At the transition-state theory on r²SCAN+rVV10 level, the ligand transfer F* + SiCl4 → Cl* + SiFCl3, which hands Cl to a top Hf atom (originally bonded to 6 F) on amorphous HfOF2 (a-HfOF2) (1.39 nm² cell) (remark: this method missed its lab check on barriers; a higher saddle may lie on the way; one site of one small amorphous model) shows a lg(r/s⁻¹) per free surface site at 150 °C, starting from the gas at a pressure of 1 Torr of -4.6, a lg(r/s⁻¹) per free surface site at 250 °C, starting from the gas at a pressure of 1 Torr of -3.6, a lg(r/s⁻¹) per free surface site at 350 °C, starting from the gas at a pressure of 1 Torr of -2.8, a lg(k/s⁻¹) at 150 °C, reactant already adsorbed of -0.9, a lg(k/s⁻¹) at 250 °C, reactant already adsorbed of 1.6 and a lg(k/s⁻¹) at 350 °C, reactant already adsorbed of 3.2.
According to r2SCAN meta-GGA, the Si vacancy (VSi) in trinickel silicide in Pm-3m, #221 (remark: this method missed its lab check on diffusion in compounds; uses lower magnetic states in which it wasn't relaxed) has an effective E_f of the defect in stoichiometric material at 300 °C of 2.03 eV.
According to HSE06 hybrid DFT, the Al-for-Zr substitution in a metal-insulator-metal structure (TiN(111) electrodes, orthorhombic Hf0.5Zr0.5O2, 5.6 excess O per nm²) (3.1 Å from the electrode's outer plane at interface 2, in the orthorhombic Hf0.5Zr0.5O2, at a site bonded to 6 O, 6.3×10¹³ per cm²) (remark: one site in one model; run without spin) has a number of electrons transferred from the defect to the electrode (Bader) of -0.41 and a qB(Al), the net Bader charge of 2.56 e.
At the r²SCAN+rVV10 level, tetragonal ZrO2 (P42/nmc) with cation sites 3.12% occupied by Sn and O sites 1.56% vacant, uncompensated (stress-free, one quasi-random Zr31SnO63 cell) shows an ECN(Sn) of 4.0, a mean bond length at Sn sites of 2.173 Å, an ECN(Zr) of 6.6, a mean bond length at Zr sites of 2.150 Å, an ECN(O) of 3.3 and a mean bond length at O sites of 2.151 Å.